formula, symmetry, case, theory, specific surface energy [J m⁻²]
Al2NP, "P-4m2, tetragonal", "(100) facet, 8.9 Å film", r2SCAN, 1.1